Au8Mg7Zr in Pm-3m, cubic was studied in r²SCAN, where its D_calc equals 10.63 g/cm^3, its E_coh per atom equals 3.41 eV per atom and its D(E_F) equals 0.38 per eV per atom.
YBO3 in Cmcm was studied in r²SCAN, where its D_calc equals 4.01 g/cm^3, its E_compound − E_competing phases equals 64 meV per atom and its E_coh per atom equals 7.08 eV per atom.